Simulation summary

compound	case	functional	remark	result
amorphous In-Zn-O with In:Zn = 1:2	Zn atom (bonded to 4 O at 1.92 to 2.04 Å) (the lower in coupling of 2 such), melt-quench model no. 7, without defects	r2SCAN meta-GGA	such values missed their lab check; a learned potential made the glass	quadrupole coupling C_Q of ⁶⁷Zn 9.4 MHz; field-gradient asymmetry η 0.75
amorphous multicomponent oxide with In, Ga and Zn cations in a mole ratio of 1:3:2	Zn atom (neighbours O at 2.03 and 2.11 Å; H at 1.58 Å; nearest metal Zn at 2.48 Å; 1.58 Å from the defect) at an O vacancy with one H 2.6 Å away (charge -1; as H on metal; the missing O was bonded to 1 Ga and 3 Zn; the metals nearest to the vacant site are Ga at 1.5 Å, Zn at 1.7 Å, Zn at 1.8 Å, Zn at 3.0 Å and Ga at 3.3 Å)	r2SCAN meta-GGA	such values missed their lab check; a learned potential made the glass; metals trap two of the electrons, and in HSE06 such forms are almost never as stable as charge +1	quadrupole coupling C_Q of ⁶⁷Zn -24.8 MHz; field-gradient asymmetry η 0.61
amorphous Ga-Zn-O with Ga:Zn = 5:1	Zn atom (bonded to 5 O; 3.16 Å from the defect) at an O vacancy (charge 0; the missing O was bonded to 3 Ga; nearest metals Ga at 1.5 Å, Ga at 1.8 Å, Ga at 2.4 Å, Zn at 3.2 Å and Ga at 3.5 Å)	LAK on r2SCAN geometries	such values missed their lab check; a learned potential made the glass	quadrupole coupling C_Q of ⁶⁷Zn -24.8 MHz
amorphous Ga-Zn-O with Ga:Zn = 1:2	Zn atom (bonded to 5 O; to 4 O without the defect; 3.94 Å from the defect) at an O vacancy (charge +2; the missing O was bonded to 1 Ga and 2 Zn; nearest metals Zn at 2.4 Å, Ga at 2.4 Å, Zn at 3.0 Å, Zn at 3.2 Å and Zn at 3.5 Å)	LAK on r2SCAN geometries	such values missed their lab check; a learned potential made the glass	quadrupole coupling C_Q of ⁶⁷Zn 25.8 MHz